Cd2Zn2TeSe3 (Fmm2)
functional: DFT-PBE
volumetric mass density: 5.333 g/cm^3
mean nearest-neighbour distance: 2.572 Å
lattice parameter along the a axis: 8.531 Å
cell length b: 8.586 Å
length of lattice vector c: 12.24 Å
Te–neighbour distance averaged over the 4 closest atoms: 2.739 Å

(001) ordered Zr0.5Ti0.5O2 surface (P2/c), 10.2 Å thick layer
functional: DFT-PBEsol
electron affinity: 3.86 eV

3R-MoSe2 (R3m), sheet, 4 layers
functional: PBE+D3(BJ)
me*: 0.65 m₀

Ti2TaVSi4 (Pmm2), vanadium-site zirconium, 1 out of 4
functional: DFT-PBE
ΔE_sub: -0.30 eV

chalcopyrite CuGaSe2 (I-42d), (110) surface, 7.9 Å film
functional: PBE+D3(BJ)
E_vac − E_VBM: 5.11 eV

CdInAlO4 (R3m), oxygen-site chlorine (site 2 of 4), with 25% chlorine and +1.5% equibiaxial strain parallel to (0001) in the ordered crystal's frame
functional: DFT-PBE
calculated ε(lowest unoccupied) − ε(highest occupied): 0.000 eV

(101) C16 Zr2Ni surface, 8.2 Å thick layer
functional: DFT-PBE
mean nearest-neighbour distance: 2.622 Å
height difference between the highest and lowest nuclei in the film: 6.640 Å
shortest interatomic distance: 2.548 Å

(0001) hexagonal niobium disilicide surface, 4.4 Å thick layer
functional: DFT-PBEsol
work function φ: 4.41 eV
experimental value: NbSi2 (P6222): work function = 4.34 eV